crystal	space group	method	remark	mean electron effective mass [electron masses]
Sr2ZnSbBi	Cmc21	PBEsol	doubtful: the gap is so narrow that the bands may be inverted	0.07
Ca4MgTe4S	Immm	LDA	doubtful	0.34